DFT results

crystal  symmetry  case  theory  remark  result
niobium selenide Nb3Se  Pm-3n  -  r2SCAN meta-GGA  -  N(E) within ~0.4 eV of EF 0.512 states/eV per atom; Hill-averaged shear modulus GH 80.90 GPa; E_Hill 209.9 GPa; stiffness matrix element C11 280.8 GPa; stiffness matrix element C12 118.7 GPa; stiffness matrix element C44 80.80 GPa
ordered AgTa0.25Nb0.75O3  Im-3m  -  GGA-PBEsol  -  bulk modulus B0 212 GPa
BaMg2O3  Immm  (100) surface, 7.1 Å film  HISS  -  computed energy gap 4.51 eV
yttrium gallium aluminum nitride YGaAl6N8  P-42m  neutral vacant N site (Va_N) (next to 3 Al and 1 Ga), calculated in a cell of 32 atoms  r2SCAN meta-GGA  -  average outward displacement of the defect's nearest neighbors -0.014 Å; maximum change in position of a host atom 0.212 Å
YSc2Pt9  P4/mmm  W substituting for Sc, 1 in 4  r2SCAN meta-GGA  -  N(E) within ~0.4 eV of EF 0.475 states/eV per atom
Ga6Te4SeS  Cm  -  DFT-LDA  doubtful: it includes the strain energy of another functional's geometry  formation energy from the elements -0.39 eV/atom
intermetallic Rh2CoNi5Ag4  P1  -  GGA-PBEsol  -  mean Ni–neighbor distance (12 nearest neighbors) 2.612 Å
Au2SbTe  R-3m  -  MACE-MPA-0 (machine-learned potential)  -  formation energy from the elements -0.07 eV/atom